Simulation summary

Pt2GeSi (Pmc21), neutral Pt vacancy (site 1 of 4), 32-atom cell
functional: HSE06 hybrid DFT
mean density of states in a window of roughly ±0.4 eV centred on EF: 0.212 states/eV per atom

MoN (P3m1), substitutional gallium impurity at the molybdenum site (Ga_Mo), site fraction 1/18
functional: HSE06 hybrid DFT
mean density of states in a window of roughly ±0.4 eV centred on EF: 0.425 states/eV per atom

AlB2-type MgB2, substitutional carbon impurity at the boron site (C_B), site fraction 1/48
functional: HSE06 hybrid DFT
mean density of states in a window of roughly ±0.4 eV centred on EF: 0.173 states/eV per atom

Zr3C2S (P63/mmc)
functional: SOGGA
mean density of states in a window of roughly ±0.4 eV centred on EF: 0.210 states/eV per atom

BaAg10Zn2 (P-1), neutral silver vacancy (V_Ag) (site 5 of 6), 26-atom host supercell
functional: DFT-LDA
mean density of states in a window of roughly ±0.4 eV centred on EF: 0.327 states/eV per atom

Co5Ga6 (C2/m)
functional: r2SCAN meta-GGA
mean density of states in a window of roughly ±0.4 eV centred on EF: 0.464 states/eV per atom

WPt2Ni2 (C2/m), neutral tungsten vacancy (V_W), 30-atom host supercell
functional: BEEF-vdW
mean density of states in a window of roughly ±0.4 eV centred on EF: 1.106 states/eV per atom

Ta3GaC2 (P63/mmc), neutral tantalum vacancy (V_Ta) (3-fold site), 48-atom host supercell
functional: HSE06 hybrid DFT
mean density of states in a window of roughly ±0.4 eV centred on EF: 0.191 states/eV per atom

IrSn2 (Fm-3m), substitutional platinum impurity at the tin site (Pt_Sn), site fraction 1/16
functional: TM
mean density of states in a window of roughly ±0.4 eV centred on EF: 0.452 states/eV per atom

Ba4IrCuZn2 (P-6m2), neutral barium vacancy (V_Ba) (next to 3 Ir and 3 Zn), 32-atom host supercell
functional: r2SCAN+SOC
mean density of states in a window of roughly ±0.4 eV centred on EF: 0.684 states/eV per atom

V2W6CN7 (P3m1), substitutional sulfur impurity at the nitrogen site (S_N) (site 3 of 7), doped with 14.3% sulfur
functional: DFT-LDA
mean density of states in a window of roughly ±0.4 eV centred on EF: 0.442 states/eV per atom

Sc4AgCu2Al (R-3m)
functional: DFT (PBEsol)
mean density of states in a window of roughly ±0.4 eV centred on EF: 0.832 states/eV per atom

Ti3Ta2Ge3 (P63/mcm), neutral titanium antisite on the germanium site (Ti_Ge), 32-atom host supercell
functional: TM
mean density of states in a window of roughly ±0.4 eV centred on EF: 0.717 states/eV per atom

Y2CuTe (P21/m), substitutional cobalt impurity at the copper site (Co_Cu), site fraction 1/8
functional: r2SCAN meta-GGA
mean density of states in a window of roughly ±0.4 eV centred on EF: 0.619 states/eV per atom

AuAg2Sn (I-4m2), substitutional copper impurity at the gold site (Cu_Au), site fraction 1/8
functional: r2SCAN meta-GGA
mean density of states in a window of roughly ±0.4 eV centred on EF: 0.245 states/eV per atom

LaFe5Al7 (C2), substitutional lead impurity at the aluminum site (Pb_Al) (next to 7 Al, 6 Fe and 1 La), site fraction 1/14
functional: DFT (PBEsol)
mean density of states in a window of roughly ±0.4 eV centred on EF: 0.690 states/eV per atom
spin polarization near EF: -22.46 %
total spin moment ms of the cell: 16.56 μB
largest atomic spin magnetic moment: 2.144 μB

Zr4Nb4Ni (I4/mmm)
functional: r2SCAN meta-GGA
mean density of states in a window of roughly ±0.4 eV centred on EF: 1.221 states/eV per atom

Ta3Co (Pm-3n), substitutional nickel impurity at the cobalt site (Ni_Co), site fraction 1/8
functional: DFT (PBEsol)
mean density of states in a window of roughly ±0.4 eV centred on EF: 0.799 states/eV per atom

Ag2Zn3Al2 (C2/m), neutral zinc vacancy (V_Zn) (next to 4 Ag, 3 Al and 5 Zn), 28-atom host supercell
functional: r2SCAN+D4+SOC
mean density of states in a window of roughly ±0.4 eV centred on EF: 0.304 states/eV per atom

Zr4Se3S (I4mm)
functional: r2SCAN meta-GGA
mean density of states in a window of roughly ±0.4 eV centred on EF: 0.574 states/eV per atom

TaW2Mo2Si10 (I4/mmm)
functional: SOGGA11
mean density of states in a window of roughly ±0.4 eV centred on EF: 0.172 states/eV per atom

CuNiO2 (P63/mmc)
functional: vdW-DF-C09
mean density of states in a window of roughly ±0.4 eV centred on EF: 0.522 states/eV per atom
spin polarization near EF: 63.53 %
largest atomic spin magnetic moment: 0.730 μB

γ-Nb4N3 (I4/mmm), Ce substituting for Nb (4-fold site), 25% Ce
functional: MS-B86bl
mean density of states in a window of roughly ±0.4 eV centred on EF: 0.819 states/eV per atom

La6SiP2Se3 (C2/m)
functional: HSE06 hybrid DFT
mean density of states in a window of roughly ±0.4 eV centred on EF: 0.279 states/eV per atom

Nb4Mo3Cr (P4/mmm)
functional: r2SCAN meta-GGA
mean density of states in a window of roughly ±0.4 eV centred on EF: 0.783 states/eV per atom

Ti3Ga5 (Pmmm), neutral gallium vacancy (V_Ga) (site 1 of 4), 32-atom host supercell
functional: r2SCAN+SOC
mean density of states in a window of roughly ±0.4 eV centred on EF: 0.526 states/eV per atom

ε-FeSi-type NiSi, substitutional niobium impurity at the silicon site (Nb_Si), site fraction 1/16
functional: SCAN+rVV10
mean density of states in a window of roughly ±0.4 eV centred on EF: 0.398 states/eV per atom

Ni3Fe (Cm)
functional: DFT (PBEsol)
mean density of states in a window of roughly ±0.4 eV centred on EF: 1.067 states/eV per atom
spin polarization near EF: -59.59 %
largest atomic spin magnetic moment: 2.656 μB
measured: Fe0.25Ni0.75 (Pm-3m): ordered moment = 3.1 μB (single crystal, for Fe, 300 K, atomically ordered, neutron scattering)

CaNi3CuB (P6/mmm)
functional: HSE06 hybrid DFT
mean density of states in a window of roughly ±0.4 eV centred on EF: 0.239 states/eV per atom

Hf2TiInC (P4/mmm)
functional: r2SCAN+D3(BJ)-ATM+SOC
mean density of states in a window of roughly ±0.4 eV centred on EF: 0.635 states/eV per atom

Ca3Ag4Al7 (P-1)
functional: rMS-RPBEl
mean density of states in a window of roughly ±0.4 eV centred on EF: 0.369 states/eV per atom

InAl2 (P-3m1)
functional: DFT-LDA
mean density of states in a window of roughly ±0.4 eV centred on EF: 0.424 states/eV per atom